Task: estimate the hybrid DFT (HSE06) result for NaAg5As2S8 [Pm] (remark: doubtful: it includes the strain energy of another functional's geometry).
Answer: mixing energy relative to Ag3AsS4 and Na3AsS4 in the Pmn21 structure -3.768 meV atom⁻¹